- nitrogen-on-oxygen substitutional defect in InGaZnO4 (amorphous, 3 K/ps cooling), O site coordinated by one Ga (1.85 Å), one Zn (1.96 Å) and two In (2.16, 2.38 Å) in the pristine host: DD-PBE0 (remark: a learned potential made the glass; not checked against measurements, and a related check on crystals missed; a single hole may be bound too weakly; one site in one model) effective correlation energy U -0.94 eV
- amorphous SiO2 with 4.1 OH/nm², AlCl3 adsorbed on a full inhibitor layer of (dimethylamino)trimethylsilane (bound by SiMe3(NMe2) + H* → SiC3H9* + C2H7N; 2.8 per nm²), lateral cell area: 1.45 nm²: optB88-vdW//r2SCAN+rVV10 (remark: not checked against measurements; one patch of a glass that a learned potential made; the slab has a lower form) molecular adsorption energy (negative if bound) -0.89 eV